DFT results

With DD-PBE0 on HSE06 geometries, we obtain for a W interstitial in alpha-gallium mononitride (charge +2, spin 1, about Cs symmetry, nucleus: Ga with 4 N at 1.90 to 2.00 Å, 2.84 Å from the atom with the most spin, mean of 2 alike) an e²qQ/h for ⁶⁹Ga of -23.4 MHz and an integrated spin magnetization in the atom's Voronoi volume of 0.016 electrons.
Calculations on S on O's site next to Zn on Ga's site in β-Ga2O3 (C2/m) (charge 0, spin 1/2, on the Ga site with 4 O at a mean 1.84 Å and the O site with 3 Ga at a mean 1.91 Å, about Cs symmetry, nucleus: Ga with 5 O at 1.94 to 2.12 Å and 1 S at 2.32 Å, 2.32 Å from the atom with the most spin, mean of 2 alike) with PBEsol on HSE06 geometries (remark: this charge is never the stable one; the sign means little, as η is near 1) yield an e²qQ/h for ⁶⁹Ga of -10.2 MHz.